| crystal | case | functional | defect formation energy [eV] |
|---|---|---|---|
| chalcopyrite cadmium germanium phosphide | neutral Cd-site vacancy (VCd), Cd-rich conditions | r²SCAN+rVV10 | 2.71 |